Simulation summary

Pt4Al3GaGe4 in P-43m by r2SCAN+SOC → calculated band-gap energy 0.00 eV
MgHf2Pd3 in P4/mmm by PET-OMat-S (machine-learned potential) → C44 42.14 GPa, Poisson's ratio from the Hill-averaged bulk and shear moduli 0.371
Pd2Si in Immm by DFT-PBEsol → formation enthalpy -0.59 eV/atom; vs measured: Pd2Si (P-62m): formation enthalpy = -240 kJ/mol (298 K)
LiAcPH in P4/nmm by r2SCAN+SOC → calculated Eg (direct) 1.020 eV
RbIn4I5 in I4/m by DFT (LDA) → V/N 39.0 Å³/atom
Al3GaS6 in P1 by DFT-HSE06 → calculated band-gap energy 3.56 eV
InAlPAs in R3m by DFT-r2SCAN → compression modulus 72 GPa
Nb3MoRu2 in Cmmm, (001) plane strained biaxially by -1.5% by DFT-PBEsol → lowest optical phonon frequency at Γ (imaginary shown as negative) 126.0 cm-1